Simulation summary

AlSnSe (space group R-3m) was studied in HSE06 + SOC, where its undoped Seebeck coefficient with scattering by density of states (300 K) equals 38 μV/K.

CuInSe2 (space group P-4m2) was studied in HSE06 + SOC, where its undoped Seebeck coefficient with scattering by density of states (600 K) equals -516 μV/K and its undoped Seebeck coefficient with scattering by density of states (900 K) equals -334 μV/K.

HgCd2O3 (space group Imm2) was studied in HSE06 + SOC, where its undoped Seebeck coefficient with scattering by density of states (300 K) equals -401 μV/K, its undoped Seebeck coefficient with scattering by density of states (600 K) equals -174 μV/K and its undoped Seebeck coefficient with scattering by density of states (900 K) equals -112 μV/K.

HgCd4S5 (space group R3m) was studied in HSE06 + SOC, where its undoped Seebeck coefficient with scattering by density of states (900 K) equals -843 μV/K.

Within HSE06 + SOC, Ba2AlTe4 (space group P2_1/m) is found to have a undoped Seebeck coefficient with scattering by density of states (600 K) of 0 μV/K and a undoped Seebeck coefficient with scattering by density of states (900 K) of -2 μV/K.

Within r2SCAN + SOC, CuSnSbSe3 (space group P2_1/m) (remark: The undoped crystal's own electrons and holes change the coefficient by 10 μV/K or more up to 10¹⁹ per cm³ at 600 K and up to 10²⁰ at 900 K, and the second set's often at heavier doping and lower temperature too. Those values, of which some even have their sign reversed, hang on the gap, and on giving electrons and holes the same relaxation time. r2SCAN usually makes a gap too narrow. HSE06 gives these bands a gap of 0.66 eV) is found to have a undoped Seebeck coefficient with scattering by density of states (300 K) of 66 μV/K, a undoped Seebeck coefficient with scattering by density of states (600 K) of 92 μV/K and a undoped Seebeck coefficient with scattering by density of states (900 K) of 60 μV/K.

Ge3As2Te6 (space group R3m) was studied in HSE06 + SOC, where its undoped Seebeck coefficient with scattering by density of states (300 K) equals 31 μV/K.

Cd3Zn2TeSe4 (space group Imm2) was studied in HSE06 + SOC, where its undoped Seebeck coefficient with scattering by density of states (600 K) equals -1005 μV/K.

CaIrIn4 (space group Pmma) was studied in HSE06 + SOC, where its undoped Seebeck coefficient with scattering by density of states (300 K) equals -8 μV/K.

Within HSE06 + SOC, Cu3VTeS3 (space group R3m) is found to have a undoped Seebeck coefficient with scattering by density of states (900 K) of 841 μV/K.

BaB2Se6 (space group Cmce) was studied in r2SCAN + SOC, where its undoped Seebeck coefficient with scattering by density of states (900 K) equals 777 μV/K.

Within r2SCAN + SOC, Rb2Au3Tl (space group Pmma) (remark: The undoped crystal's own electrons and holes change the coefficient by 10 μV/K or more up to 10²⁰ per cm³ at 300 K, up to 10²⁰ at 600 K and up to 10²¹ at 900 K, and the second set's often at heavier doping and lower temperature too. Those values, of which some even have their sign reversed, hang on the overlap, and on giving electrons and holes the same relaxation time. r2SCAN can close a real gap. HSE06 gives these bands no gap) is found to have a undoped Seebeck coefficient with scattering by density of states (300 K) of 0 μV/K and a undoped Seebeck coefficient with scattering by density of states (600 K) of -8 μV/K.